Simulation summary

Calculations on RbCuFeBr$_5$ in P1 with r²SCAN+U+rVV10 yield a formation energy from the elements of -0.94 eV/atom.

Calculations on La$_{12}$Co$_5$S in C2/m with r²SCAN+rVV10 yield a formation energy from the elements of -0.19 eV/atom.